Simulation summary

Compound & Space group & System & Theory & Result \\
\hline
ordered W$_{0.5}$Mo$_{0.5}$N & Pmm2 & +2% isotropic strain within the (001) plane & PET-OMAD-S (machine-learned potential) & energy relative to the unstrained cell 14.84 meV/atom; mean in-plane stress, positive in tension 12.00 GPa \\
InGa$_{2}$AlAs$_{4}$ & P$\bar{4}$m2 & uniaxial [100] strain of -3.6%, laterally clamped & PET-OMAD-S+D3(BJ) (machine-learned potential) & energy relative to the unstrained cell 11.67 meV/atom; uniaxial stress, positive in tension -4.596 GPa \\
Cd$_{3}$Mg$_{4}$O$_{7}$ & Imm2 & - & r2SCAN & volume 14 Å³ per atom \\
Sr2TiNbO6 & P4/mmm & +1.6% biaxial strain in the (110) plane & WC & density of states within about 0.2 eV of the Fermi level 0.215 states/eV per atom; energy relative to the unstrained cell 7.527 meV/atom; mean in-plane stress, positive in tension 5.887 GPa \\